WNb2Co (No. 166) was studied in PBEsol, where its volume per atom equals 15 Å³ per atom.
TaIrP (No. 62) was studied in PBEsol, where its volume per atom equals 14 Å³ per atom.
Sn3NO4F3 (No. 146) was studied in PBEsol, where its electron band mass equals 1.93 m_e.
C7H6N2 (No. 4) (under an applied pressure of 0.5 GPa) was studied in HSE06+BSE, where its ground-state direct-exciton binding energy equals 1.281 eV, its first bright exciton energy E_X equals 3.196 eV and its n(589 nm) with excitonic effects equals 1.970.